Calculated properties

Measurements on BaTiO3 (P4mm) find a smallest direct gap of 3.13 eV (tetragonal, single crystal, 298 K, from k^2 extrapolation, optical absorption edge). At the DFT-HSE06 level, tetragonal BaTiO3 (space group P4mm) shows a calculated smallest direct gap of 3.693 eV.